First-principles data

According to r2SCAN meta-GGA, tantalum-site hafnium in Mo6VTa (P4/mmm) (1 out of 4) has an average DOS within approximately ±0.4 eV of the Fermi level of 0.524 states/eV per atom.
At the r2SCAN meta-GGA level, a neutral magnesium antisite on the tin site in SnZr2Mg (I4/mmm) (36-atom host supercell, chemical potentials taken from the elemental phases) shows an E_form of 1.99 eV.
At the r2SCAN+rVV10 level, the (11-20) surface of MnFe2Ni (P3m1) (3.7 Å film) shows a magnetic moment per atom of 2.72 μB/atom.
At the HSE06 hybrid DFT level, a neutral Si vacancy (site 2 of 2) in Zr2NiSi3 (Fmmm) (24-atom cell, from the pure elements) (remark: doubtful: it includes the strain energy of another functional's geometry) shows an E_form of 2.21 eV.
According to DFT (PBEsol), an AlGaHf(100) slab (P4/nmm) (film 5.8 angstroms in thickness) (remark: doubtful) has an average DOS within approximately ±0.2 eV of the Fermi level of 0.803 states/eV per atom.
According to r2SCAN meta-GGA, V2Ta4Si5 (C2/c) has a lattice constant a of 9.264 Å, a b-axis length of 16.36 Å and a lattice parameter c of 4.957 Å.
According to r2SCAN meta-GGA, a Ni2PdSi4(11-20) slab (R-3m) (film 9.1 angstroms in thickness) has a computed band gap of 0.00 eV.
At the r2SCAN meta-GGA level, a neutral missing oxygen atom in AlY3O (Pm-3m) (40-atom host supercell) shows a mean radial shift ⟨Δr⟩ of the defect's first neighbours (negative if inward) of 0.006 Å and a displacement d_max of the most displaced host atom of 0.007 Å.
According to AK13, tantalum-site lithium in rhombohedral TaBiBa2O6 (1 out of 4) has a net spin magnetisation per cell of 1.926 Bohr magnetons and a largest local spin magnetic moment μ_spin of 0.200 Bohr magnetons.
At the HISS level, Sr2AsCl (R-3m) shows a computed band gap of 2.25 eV.
According to LAK, a RhLiNa2H6(110) slab (Fm-3m) (film 5.1 angstroms in thickness) has an IP of 5.38 eV.
According to DFT (PBEsol), a neutral missing nickel atom (next to 12 Al) in Al8Ni3 (C2/m) (aluminum-rich, 33 atoms/cell) has an E_form of 0.55 eV.
At the HSE06 hybrid DFT level, CuBaN (P-1) shows a computed max. energy gap near EF of 0.662 eV and a computed ε(lowest unoccupied) − ε(highest occupied) of 0.662 eV.
According to DFT-LDA, neutral interstitial hydrogen in GaIn3As4 (R3m) (48-atom host supercell, chemical potentials taken from the elemental phases) (remark: doubtful: it includes the strain energy of another functional's geometry) has an E_form of 0.69 eV.
According to AM05, gallium-site lead in Al5GaLa2 (Amm2) (1 out of 4) has an average DOS within approximately ±0.4 eV of the Fermi level of 0.334 states/eV per atom.
At the DFT (PBEsol) level, a 2D form of HfTeSe4 shows an IP of 5.61 eV.
According to MACE-MPA-0 (machine-learned potential), molybdenum-site iron (next to 4 S and 2 Se) in VMo3S4Se4 (Imm2) (1 out of 6) (remark: doubtful: it includes the strain energy of another functional's geometry) has a substitutional energy of 1.77 eV.
According to DFT (PBEsol), a Fe2MnF8(110) slab (I-42m) (film 10.0 angstroms in thickness) (remark: not the ground state) has an average DOS within approximately ±0.2 eV of the Fermi level of 0.539 states/eV per atom and a spin polarization near EF of -78.54 %.
At the r2SCAN meta-GGA level, tungsten-site indium (site 2 of 2) in tungsten mononitride (WN) (P6_3mc) (1 out of 16) shows a lattice constant a of 5.749 Å, a lattice parameter c of 5.798 Å, an average bond length at the dopant site (6 nearest neighbors) of 2.308 Å and a change in average atomic volume of 1.623 %.
At the DFT (PBEsol) level, a CuAgF3(001) slab (Pnma) (film 8.3 angstroms in thickness) shows a largest local spin magnetic moment μ_spin of 0.675 Bohr magnetons.
According to mBEEF, titanium-site manganese (15-fold site) in Sn3Ti5 (P6_3/mcm) (1 out of 20) has an average DOS within approximately ±0.4 eV of the Fermi level of 0.776 states/eV per atom, a spin polarization near EF of 2.60 %, a net spin magnetisation per cell of 4.002 Bohr magnetons and a largest local spin magnetic moment μ_spin of 3.897 Bohr magnetons.
At the GW (G0W0@r2SCAN) level, the (001) surface of RbReO4 (I41/a) (6.5 Å film) shows a computed band gap of 8.69 eV.
According to r2SCAN+D3(BJ)-ATM, the (010) surface of Au4CuGa (Cmmm) (5.4 Å film) has an E_surf of 1.09 J/m2.
According to mBJ, Pb3Sn2STe4 (Imm2) has a hole eff. mass (directional harmonic avg.) of 0.147 m0 and an optical transition energy (median) of 2.254 eV.